{"formula": "BaGa2As2", "sg": "No. 14", "xc": "HSE06", "calculated VBM–CBM gap [eV]": 1.72}